Computed values

Compound; Symmetry; Case; Functional; Remark; Result
RbCrSe2; R3m; at 600 K; r2SCAN; -; "κ_lat (a axis) 2.5 W/(m K); κL along b 2.5 W/(m K); lattice thermal conductivity along the c axis 1.2 W/(m K)"
LiAlSe2; Pna21; -; r2SCAN; signs depend on the cell's orientation; "electronic contribution to the Pockels coefficient r42 0.62 pm/V; electronic contribution to the Pockels coefficient r51 0.67 pm/V; electronic contribution to the Pockels coefficient r23 0.64 pm/V; electronic contribution to the Pockels coefficient r13 0.67 pm/V; electronic contribution to the Pockels coefficient r33 -1.05 pm/V"
CuCdAlS3; Cm; conduction-band electrons; r2SCAN + spin-orbit coupling; -; "maximum power factor per unit relaxation time (PF/τ) at 300 K 1.8 ×10¹⁰ W/(m K² s); maximum power factor per unit relaxation time (PF/τ) at 600 K 5.0 ×10¹⁰ W/(m K² s); maximum power factor per unit relaxation time (PF/τ) at 900 K 8.9 ×10¹⁰ W/(m K² s)"
chalcopyrite AgGaSe2; -; p-type transport; r2SCAN + spin-orbit coupling; The undoped crystal's own electrons and holes change the coefficient by 10 μV/K or more up to 10¹⁸ per cm³ at 900 K, and the second set's often at heavier doping and lower temperature too. Those values hang on the gap, and on giving electrons and holes the same relaxation time. r2SCAN usually makes a gap too narrow. HSE06 gives these bands a gap of 1.41 eV; "S at carrier concentration 1e+18 cm⁻³ and T = 300 K 436 μV K⁻¹; S at carrier concentration 1e+19 cm⁻³ and T = 300 K 251 μV K⁻¹; S at carrier concentration 1e+20 cm⁻³ and T = 300 K 126 μV K⁻¹; S at carrier concentration 1e+21 cm⁻³ and T = 300 K 63 μV K⁻¹"
rock-salt LuBi; Fm-3m; electrons; HSE06 + spin-orbit coupling; -; "S at carrier concentration 1e+18 cm⁻³ and T = 600 K -14 μV K⁻¹; S at carrier concentration 1e+19 cm⁻³ and T = 600 K -14 μV K⁻¹; S at carrier concentration 1e+20 cm⁻³ and T = 600 K -14 μV K⁻¹; S at carrier concentration 1e+21 cm⁻³ and T = 600 K -15 μV K⁻¹"
orthorhombic Ba2SiO4; Pnma; -; r2SCAN; -; "average on-site force constant of Ba 102 N/m; average on-site force constant of Si 730 N/m; average on-site force constant of O 235 N/m"
TeOF2; P21; p-type transport; r2SCAN + spin-orbit coupling; -; "S at carrier concentration 1e+18 cm⁻³ and T = 600 K 740 μV K⁻¹; S at carrier concentration 1e+19 cm⁻³ and T = 600 K 542 μV K⁻¹; S at carrier concentration 1e+20 cm⁻³ and T = 600 K 344 μV K⁻¹; S at carrier concentration 1e+21 cm⁻³ and T = 600 K 155 μV K⁻¹"
Nd3RuO7; Amm2; absolute temperature 300 K; r2SCAN; -; "κ_lat (a axis) 2.6 W/(m K); κL along b 1.6 W/(m K); lattice thermal conductivity along the c axis 1.4 W/(m K)"
NbPt2; Immm; -; PBEsol + spin-orbit coupling; -; "Drude plasma frequency 5.9 eV; rms electron speed at EF 0.63 ×10⁶ m/s; total density of states at EF (spin up + spin down) 0.53 per eV per atom; electron–phonon coupling constant λ 0.40; electron-phonon coupling parameter for transport 0.43; phonon energy at 50% of the integrated transport EPC strength λtr 17 meV"
ScHfB4; P6/mmm; -; r2SCAN; -; "resistivity at 300 K with current parallel to a 7.2 μΩ cm; electrical resistivity along the c axis at 300 K 8.0 μΩ cm"
Tl2NpO4; I4/mmm; -; r2SCAN; has imaginary modes; "largest imaginary phonon frequency -92 cm-1; ω_max 762 cm-1; highest zone-center longitudinal optical phonon frequency 741 cm-1"
ordered BeSn0.5Ge0.5P2; I-4; conduction-band electrons; r2SCAN + spin-orbit coupling; -; "maximum power factor per unit relaxation time (PF/τ) at 300 K 7.9 ×10¹⁰ W/(m K² s); maximum power factor per unit relaxation time (PF/τ) at 600 K 32 ×10¹⁰ W/(m K² s); maximum power factor per unit relaxation time (PF/τ) at 900 K 68 ×10¹⁰ W/(m K² s)"
Ba3Si2P4; C2/c; -; r2SCAN+rVV10; -; "average vibrational frequency of the barium atoms 82 cm-1; average vibrational frequency of the silicon atoms 322 cm-1; average vibrational frequency of the phosphorus atoms 237 cm-1"
Na2CrO4; Cmcm; -; r2SCAN; -; "ω_max 1012 cm-1; highest zone-center longitudinal optical phonon frequency 1012 cm-1; centroid of the phonon DOS 358 cm-1; first-moment Debye temperature 688 K; maximum phonon gap width Δω_max 450 cm-1; ZPE 66.7 meV/atom"
TaNiP; Pnma; conduction-band electrons; r2SCAN + spin-orbit coupling; The undoped crystal's own electrons and holes change the coefficient by 10 μV/K or more up to 10²⁰ per cm³ at 300 K, up to 10²¹ at 600 K and up to 10²¹ at 900 K, and the second set's often at heavier doping and lower temperature too. Those values, of which some even have their sign reversed, hang on the overlap, and on giving electrons and holes the same relaxation time. r2SCAN can close a real gap. HSE06 gives these bands no gap; "S at carrier concentration 1e+18 cm⁻³ and T = 300 K 23 μV K⁻¹; S at carrier concentration 1e+19 cm⁻³ and T = 300 K 22 μV K⁻¹; S at carrier concentration 1e+20 cm⁻³ and T = 300 K 13 μV K⁻¹; S at carrier concentration 1e+21 cm⁻³ and T = 300 K -44 μV K⁻¹"
monoclinic perovskite BiMnO3; C2/c; absolute temperature 300 K; r2SCAN+U; -; "median heat-carrier MFP 17 nm; median phonon group velocity (heat-carrying modes) 2.1 km s⁻¹; median phonon lifetime (heat-carrying modes) 7.5 ps"